formula; symmetry; theory; remark; me* [m_0]
Br2 Cl2 Cs2 Pt1; Pmm2; HSE06; doubtful; 0.96